Simulation summary

Task: estimate the DFT (r2SCAN) result for SrAlGeF in P4/nmm.
Answer: formation energy from the elements -1.90 eV per atom

Q: What does r2SCAN+U give for RaMn₂O₃ in Immm, #71?
A: The formation energy from the elements is -2.24 eV per atom.

Task: estimate the DFT (r2SCAN) result for SrAg3Sn in Cm.
Answer: formation energy from the elements -0.25 eV per atom

Q: What does r2SCAN+rVV10 give for Ca₅Bi₂ in C2/c, #15?
A: The formation energy from the elements is -0.71 eV per atom.

Q: What does DFT (r2SCAN) give for SrCuScSe₃ in P2₁/m, #11?
A: The formation energy from the elements is -1.69 eV per atom.

Q: What does DFT (r2SCAN) give for Fr2NaRh3F12 in R-3m?
A: The formation energy from the elements is -2.27 eV per atom.

Q: What does DFT (r2SCAN) give for LiAl₂PN₄ in I4̄2m, #121?
A: The formation energy from the elements is -1.29 eV per atom.

Task: estimate the DFT (r2SCAN) result for CuSbTe in P2₁3, #198.
Answer: formation energy from the elements 0.03 eV per atom